Task: estimate the HSE06 result for an O vacancy with added H near the interface of amorphous SiO2 on amorphous InGaZnO4 (model 2) (0.5 Å into the amorphous InGaZnO4 from interface 1) (remark: one site in one model; includes a wider rearrangement of the stack; a lower structure may be missing; the passivant doesn't stay bonded at the defect; not checked against measurements).
Answer: binding energy (positive if bound) relative to interstitial H 5.0 Å into the amorphous SiO₂, Fermi level at the VBM of amorphous InGaZnO₄ 0.69 eV